Computed values

C<sub>10</sub>H<sub>14</sub>Cl<sub>2</sub>N<sub>8</sub>O<sub>3</sub> (space group P-1, #2) by r²SCAN+rVV10 -> average volume of carbon atoms by Bader partitioning 6.6 Å^3, average volume of hydrogen atoms by Bader partitioning 4.7 Å^3, average volume of oxygen atoms by Bader partitioning 18.0 Å^3, average volume of nitrogen atoms by Bader partitioning 14.4 Å^3, average volume of chlorine atoms by Bader partitioning 30.2 Å^3
C10H8Br2Cl2N2Pt (space group P-1) by r²SCAN+rVV10 -> average volume of nitrogen atoms by Bader partitioning 11.4 Å^3, average volume of hydrogen atoms by Bader partitioning 5.8 Å^3, average volume of platinum atoms by Bader partitioning 20.8 Å^3, average volume of carbon atoms by Bader partitioning 10.2 Å^3, average volume of bromine atoms by Bader partitioning 34.2 Å^3, average volume of chlorine atoms by Bader partitioning 29.5 Å^3
Ba4BiTe2Br (space group I4/mmm) by r²SCAN+rVV10 -> average volume of barium atoms by Bader partitioning 30.6 Å^3, average volume of bismuth atoms by Bader partitioning 62.1 Å^3, average volume of tellurium atoms by Bader partitioning 56.6 Å^3, average volume of bromine atoms by Bader partitioning 44.4 Å^3
Y<sub>3</sub>Ni<sub>8</sub>Pt (space group R3m, #160) by DFT-r2SCAN -> average volume of yttrium atoms by Bader partitioning 13.7 Å^3, average volume of nickel atoms by Bader partitioning 13.7 Å^3, average volume of platinum atoms by Bader partitioning 20.8 Å^3
La<sub>2</sub>Ir<sub>2</sub>Al (space group C2/c, #15) by DFT-r2SCAN -> average volume of lanthanum atoms by Bader partitioning 21.9 Å^3, average volume of iridium atoms by Bader partitioning 28.1 Å^3, average volume of aluminum atoms by Bader partitioning 11.9 Å^3
YCo<sub>2</sub>BP (space group I4mm, #107) by DFT-r2SCAN -> average volume of yttrium atoms by Bader partitioning 13.7 Å^3, average volume of cobalt atoms by Bader partitioning 11.3 Å^3, average volume of boron atoms by Bader partitioning 10.4 Å^3, average volume of phosphorus atoms by Bader partitioning 16.9 Å^3
Ba8RhAu2 (space group C2/m) by r²SCAN+rVV10 -> average volume of barium atoms by Bader partitioning 51.7 Å^3, average volume of rhodium atoms by Bader partitioning 44.9 Å^3, average volume of gold atoms by Bader partitioning 45.6 Å^3
Pd<sub>3</sub>Pt<sub>3</sub>In<sub>2</sub> (space group Pmmm, #47) by DFT-r2SCAN -> average volume of palladium atoms by Bader partitioning 15.6 Å^3, average volume of platinum atoms by Bader partitioning 18.2 Å^3, average volume of indium atoms by Bader partitioning 13.6 Å^3
Pt<sub>5</sub>Si (space group C2/m, #12) by DFT-r2SCAN -> average volume of platinum atoms by Bader partitioning 16.7 Å^3, average volume of silicon atoms by Bader partitioning 7.4 Å^3
BaAg<sub>2</sub>Al<sub>3</sub> (space group P6/mmm, #191) by DFT-r2SCAN -> average volume of barium atoms by Bader partitioning 25.4 Å^3, average volume of silver atoms by Bader partitioning 24.1 Å^3, average volume of aluminum atoms by Bader partitioning 18.5 Å^3
K3YAc2Te6 (space group C2/m) by r²SCAN+rVV10 -> average volume of potassium atoms by Bader partitioning 22.8 Å^3, average volume of yttrium atoms by Bader partitioning 17.1 Å^3, average volume of actinium atoms by Bader partitioning 27.5 Å^3, average volume of tellurium atoms by Bader partitioning 54.3 Å^3
Ba<sub>2</sub>(BO<sub>3</sub>)Cl (space group P-3m1, #164) by DFT-r2SCAN -> average volume of barium atoms by Bader partitioning 24.5 Å^3, average volume of boron atoms by Bader partitioning 1.7 Å^3, average volume of oxygen atoms by Bader partitioning 15.5 Å^3, average volume of chlorine atoms by Bader partitioning 35.3 Å^3
YSc<sub>3</sub>Mg<sub>3</sub> (space group P6<sub>3</sub>/m, #176) by DFT-r2SCAN -> average volume of yttrium atoms by Bader partitioning 28.3 Å^3, average volume of scandium atoms by Bader partitioning 25.3 Å^3, average volume of magnesium atoms by Bader partitioning 23.4 Å^3
Cs2Cr2O7 (space group C2/c) by DFT-r2SCAN -> average volume of cesium atoms by Bader partitioning 35.7 Å^3, average volume of chromium atoms by Bader partitioning 7.5 Å^3, average volume of oxygen atoms by Bader partitioning 19.1 Å^3
BaRhGa<sub>6</sub> (space group P4/mmm, #123) by DFT-r2SCAN -> average volume of barium atoms by Bader partitioning 25.2 Å^3, average volume of rhodium atoms by Bader partitioning 20.8 Å^3, average volume of gallium atoms by Bader partitioning 18.8 Å^3
Tl3MnPu2Se6 (space group C2/m) by r²SCAN+rVV10 -> average volume of thallium atoms by Bader partitioning 30.3 Å^3, average volume of manganese atoms by Bader partitioning 13.1 Å^3, average volume of plutonium atoms by Bader partitioning 20.7 Å^3, average volume of selenium atoms by Bader partitioning 31.5 Å^3